Simulation summary

Calculations on Sn5SSe8Te (space group P3m1, trigonal) with DFT (LDA) yield an electronic density of states near the Fermi level (within about 0.4 eV) of 0.158 states/eV per atom.
Calculations on Mo5Ge3 (space group I4/mcm) (-1.5% uniaxial strain along [110]) with DFT (r2SCAN) yield an electronic density of states near the Fermi level (within about 0.4 eV) of 0.638 states/eV per atom, a total energy per atom referenced to zero strain of 3.463 meV atom⁻¹ and an applied uniaxial stress (σ > 0 for tension) of -4.955 GPa.
Calculations on GaCu2AgS4 (space group Pmn21, orthorhombic) ([001] axis strained by -3%, remaining dimensions unchanged) with PBEsol+SOC yield an electronic density of states near the Fermi level (within about 0.4 eV) of 0.654 states/eV per atom.
Calculations on CoIr9Ru2 (space group P4/mmm, tetragonal) ((001)-plane biaxial strain: +1.2%) with DFT (r2SCAN) yield an electronic density of states near the Fermi level (within about 0.4 eV) of 0.878 states/eV per atom and a spin polarization near the Fermi level of -3.05 %.
Calculations on Ni6PtCoSi8 (space group Pm, monoclinic) ((001)-plane biaxial strain: -1%) with DFT (r2SCAN) yield an electronic density of states near the Fermi level (within about 0.4 eV) of 0.262 states/eV per atom, a total energy per atom referenced to zero strain of 2.395 meV atom⁻¹ and a ⟨σ_∥⟩ (tension positive) of -2.664 GPa.
Calculations on Mn3B (space group I-42m, tetragonal) with hybrid DFT (HSE06) yield an electronic density of states near the Fermi level (within about 0.4 eV) of 0.766 states/eV per atom.
With BEEF-vdW, we obtain for CdZnRu4Y6 (space group P4/mmm, tetragonal) (under 2 GPa pressure) an electronic density of states near the Fermi level (within about 0.4 eV) of 0.632 states/eV per atom.
With v2-sregTM, we obtain for Al8Ni2PtIrRu4 (space group Fmm2, orthorhombic) an electronic density of states near the Fermi level (within about 0.4 eV) of 0.270 states/eV per atom.
With hybrid DFT (HSE06), we obtain for Cu21RhIr2 (space group P2/m, monoclinic) an electronic density of states near the Fermi level (within about 0.4 eV) of 0.334 states/eV per atom.
With DFT (r2SCAN), we obtain for FeMnNbSc (space group P-43m, cubic) an electronic density of states near the Fermi level (within about 0.4 eV) of 1.036 states/eV per atom, a spin polarization near the Fermi level of -39.70 % and a highest spin magnetic moment among all atomic sites of 1.955 μ_B.
Calculations on Zn3Pb3SeTe5 (space group P3m1, trigonal) (in the unit cell of Cd3Zn3SeTe5) with rVV10 yield an electronic density of states near the Fermi level (within about 0.4 eV) of 0.155 states/eV per atom.
With DFT (LDA), we obtain for ordered Zr0.25Ti0.75Te2 (space group R-3m, rhombohedral) (remark: doubtful) an electronic density of states near the Fermi level (within about 0.4 eV) of 0.509 states/eV per atom.
With MVS, we obtain for LiBa2PtO6 (space group P4/mmm) (P4/mmm order with 33% unlike pairs) an electronic density of states near the Fermi level (within about 0.4 eV) of 0.912 states/eV per atom.
With r²SCAN+rVV10, we obtain for CrTa2Ba3O9 (space group P-3m1, trigonal) ([0001] axis strained by +2%, remaining dimensions unchanged) an electronic density of states near the Fermi level (within about 0.4 eV) of 0.150 states/eV per atom, a spin polarization near the Fermi level of -59.12 %, a highest spin magnetic moment among all atomic sites of 2.322 μ_B, a total energy per atom referenced to zero strain of 5.158 meV atom⁻¹ and an applied uniaxial stress (σ > 0 for tension) of 6.146 GPa.
Calculations on In8IrCu3 (space group Pm-3m, cubic) with DFT (r2SCAN) (remark: doubtful) yield an electronic density of states near the Fermi level (within about 0.4 eV) of 0.398 states/eV per atom.
With DFT-PBEsol, we obtain for Fe7CaO12 (space group Im-3, cubic) (in the unit cell of CaZn7O12) an electronic density of states near the Fermi level (within about 0.4 eV) of 0.977 states/eV per atom, a spin polarization near the Fermi level of -65.90 % and a highest spin magnetic moment among all atomic sites of 2.820 μ_B.
With DFT (r2SCAN), we obtain for Ir7Co (space group I4/mmm) an electronic density of states near the Fermi level (within about 0.4 eV) of 0.935 states/eV per atom, a Hill shear modulus of 216.8 GPa, an isotropic Young's modulus in the Voigt–Reuss–Hill (VRH) scheme of 538.6 GPa, a highest spin magnetic moment among all atomic sites of 2.167 μ_B, a Poisson's ratio from the Hill-averaged bulk and shear moduli of 0.242 and a v_L (polycrystal) of 5.516 km s⁻¹.
Calculations on ScMo2B6 (space group P6/mmm) with DFT (LDA) yield an electronic density of states near the Fermi level (within about 0.4 eV) of 0.412 states/eV per atom.
Calculations on Al2CuAgIr2 (space group P4mm, tetragonal) with DFT (r2SCAN) yield an electronic density of states near the Fermi level (within about 0.4 eV) of 0.488 states/eV per atom.
Calculations on CuSnBaSe3 (space group P21/m, monoclinic) ((010)-plane biaxial strain: -2%) with hybrid DFT (HSE06) yield an electronic density of states near the Fermi level (within about 0.4 eV) of 0.299 states/eV per atom.
Calculations on Ni7Ge2Si2 (space group P3m1) (at 9 GPa) with rSCAN yield an electronic density of states near the Fermi level (within about 0.4 eV) of 0.470 states/eV per atom.
With DFT (r2SCAN), we obtain for In2Ag2Au7 (space group C2/m, monoclinic) an electronic density of states near the Fermi level (within about 0.4 eV) of 0.288 states/eV per atom.
With DFT (LDA), we obtain for Pt4ZrSe8Te2 (space group P3m1, trigonal) an electronic density of states near the Fermi level (within about 0.4 eV) of 0.327 states/eV per atom.
Calculations on Ni6Rh3V2Ta (space group C2/m, monoclinic) ((100)-plane biaxial strain: +4.5%, cell clamped out of plane) with r²SCAN+SOC yield an electronic density of states near the Fermi level (within about 0.4 eV) of 0.985 states/eV per atom.